DFT results

According to r2SCAN+rVV10, the (110) surface plane of CdMg2S2Se (#36) (MgS termination above CdSe) has a displacement of surface sulfur atoms away from the middle of the slab of 0.08 Å and a displacement of surface magnesium atoms away from the middle of the slab of -0.41 Å.

At the r2SCAN+rVV10 level, the (10-11) surface of KSmS2 (R-3m) (ending in half a plane of K over S) shows a displacement of surface potassium atoms away from the middle of the slab of 0.04 Å.

At the r2SCAN+rVV10 level, the (111) surface plane of SmTe2 (#129) (Sm termination above Te) shows a displacement of surface samarium atoms away from the middle of the slab of -0.44 Å.

According to r2SCAN meta-GGA, the (001) surface plane of AuLa2 (#62) (La termination above LaAu) has a displacement of surface lanthanum atoms away from the middle of the slab of -0.08 Å.

At the r2SCAN meta-GGA level, the (101) surface plane of O4TmV (#141) (Tm termination above 2 O) shows a displacement of surface thulium atoms away from the middle of the slab of -0.37 Å.

According to r2SCAN meta-GGA, the (110) surface plane of NiSi2 (#64) (Si termination above Ni) has a displacement of surface silicon atoms away from the middle of the slab of 0.03 Å.

At the r2SCAN+rVV10 level, the (001) surface of CsTmZnTe3 (Cmcm) (ending in half a plane of CsZnTe over Te) shows a displacement of surface zinc atoms away from the middle of the slab of -0.40 Å, a displacement of surface cesium atoms away from the middle of the slab of -0.42 Å and a displacement of surface tellurium atoms away from the middle of the slab of 0.21 Å.

According to r2SCAN+U, the (10-1) surface plane of double perovskite CoMnNd2O6 (O termination above O, O and Nd2CoMn) has a displacement of surface oxygen atoms away from the middle of the slab of -2.03 Å.

At the r2SCAN meta-GGA level, the (001) surface plane of AgLa2Sn2 (#12) (Sn termination above Ag) shows a displacement of surface tin atoms away from the middle of the slab of -0.27 Å.

According to r2SCAN meta-GGA, the (010) surface plane of Ag2Ca6Sr (#12) (Ca (out of Ag2Ca6Sr) termination above SrCa5Ag2 (out of Ag2Ca6Sr) and Ag2Ca6Sr) has a displacement of surface calcium atoms away from the middle of the slab of -0.37 Å.

According to r2SCAN meta-GGA, the (01-12) surface plane of Chevrel-phase AgMo6S8 (S termination above S and Mo) has a displacement of surface sulfur atoms away from the middle of the slab of 0.10 Å.

According to r2SCAN meta-GGA, the (102) surface plane of CdS2Zn (#122) (S termination above Cd2Zn2S2) has a displacement of surface sulfur atoms away from the middle of the slab of 0.12 Å.

According to r2SCAN+U, the (100) surface plane of tephroite (Mn2O4Si) (Mn termination above 2 O) has a displacement of surface manganese atoms away from the middle of the slab of -0.39 Å.

At the r2SCAN meta-GGA level, the (100) surface plane of AsTi3 (#86) (Ti termination above As and Ti) shows a displacement of surface titanium atoms away from the middle of the slab of -0.20 Å.

According to r2SCAN meta-GGA, the (100) surface of IrTe2 (C2/m) (ending in Te over Ir) has a displacement of surface tellurium atoms away from the middle of the slab of -0.13 Å.

At the r2SCAN meta-GGA level, the (100) surface plane of orthorhombic perovskite CaHfO3 (2 O termination above CaO) shows a displacement of surface oxygen atoms away from the middle of the slab of -0.29 Å.

At the r2SCAN+rVV10 level, the (001) surface plane of BaBi2Mg2 (#139) (a half layer of Ba termination above Bi) shows a displacement of surface barium atoms away from the middle of the slab of -0.81 Å.

At the r2SCAN meta-GGA level, the (01-12) surface plane of Au2BaMgZn2 (#164) (Au termination above BaMgZn2) shows a displacement of surface gold atoms away from the middle of the slab of -0.42 Å.

According to r2SCAN meta-GGA, the (001) surface plane of RhZn13 (#12) (a half layer of Zn termination above Zn and 2 Zn) has a displacement of surface zinc atoms away from the middle of the slab of -0.94 Å.

According to r2SCAN meta-GGA, the (11-1) surface plane of Mo6O24Rb8Zr (#12) (a half layer of O termination above O) has a displacement of surface oxygen atoms away from the middle of the slab of -0.08 Å.

According to r2SCAN+U, the (100) surface plane of LaNaNiO6W (#11) (2 O termination above O and LaNiW) has a displacement of surface oxygen atoms away from the middle of the slab of -0.05 Å.

At the r2SCAN meta-GGA level, the (10-10) surface plane of CNZr6 (#163) (Zr4C termination above Zr4N2) shows a displacement of surface carbon atoms away from the middle of the slab of -0.20 Å.

At the r2SCAN meta-GGA level, the (110) surface plane of FeGeMn2 (#216) (FeGeMn2 termination above FeGeMn2) shows a displacement of surface manganese atoms away from the middle of the slab of 0.07 Å, a displacement of surface iron atoms away from the middle of the slab of 0.07 Å and a displacement of surface germanium atoms away from the middle of the slab of 0.09 Å.

According to r2SCAN+rVV10, the (20-1) surface plane of S2Se3Sn4 (#12) (Se termination above Sn) has a displacement of surface selenium atoms away from the middle of the slab of -0.23 Å.

According to r2SCAN+rVV10, the (011) surface plane of pentahydroborite (CaB2O(OH)6·2H2O) (H termination above H) has a displacement of surface hydrogen atoms away from the middle of the slab of -0.02 Å.

According to r2SCAN meta-GGA, the (001) surface plane of NiOZr3 (#63) (a half layer of O termination above Zr) has a displacement of surface oxygen atoms away from the middle of the slab of -0.25 Å.

At the r2SCAN+rVV10 level, the (103) surface plane of F4Te (#19) (a half layer of F termination above F (out of TeF3), a half layer of Te2F2, TeF2 (out of TeF3), 2 F, 2 F, a half layer of F and 2 F) shows a displacement of surface fluorine atoms away from the middle of the slab of 0.00 Å.

According to r2SCAN+rVV10, the (001) surface plane of Ge2SbTe4 (#12) (Te termination above Ge) has a displacement of surface tellurium atoms away from the middle of the slab of 0.16 Å.

According to r2SCAN meta-GGA, the (110) surface plane of fluorite-type PtSn2 (#225) (PtSn2 termination above PtSn2) has a displacement of surface platinum atoms away from the middle of the slab of -0.24 Å and a displacement of surface tin atoms away from the middle of the slab of 0.09 Å.

At the r2SCAN meta-GGA level, the (100) surface of monoclinic GaAlO3 (C2/m) (ending in O over AlO) shows a displacement of surface oxygen atoms away from the middle of the slab of -0.04 Å.

At the r2SCAN meta-GGA level, the (10-10) surface plane of AlB2-type Si2Y (Si termination above Y) shows a displacement of surface silicon atoms away from the middle of the slab of -0.15 Å.

At the r2SCAN meta-GGA level, the (101) surface plane of CoPt4 (#139) (a half layer of Co termination above Pt) shows a displacement of surface cobalt atoms away from the middle of the slab of -0.39 Å.